DFT results

According to DFT (PBEsol), a (101) slab of La₂Sb (P4/nmm) (4.1 Å film) has a work function of 2.76 eV.